Calculated properties

Task: estimate the r2SCAN+U+rVV10 shifted to the HSE06 gap result for MnICl in P2<sub>1</sub>/m.
Answer: energy at which direct absorption first reaches 1 per micrometre 4.16 eV, theoretical absorption onset relative to the band gap 0.52 eV, energy at which direct absorption first reaches 10 per micrometre 4.48 eV, coefficient of direct absorption for 589 nm light 0.00 per μm and maximum theoretical PV efficiency for a 0.5-micrometer-thick absorber (direct absorption only) 0.0 %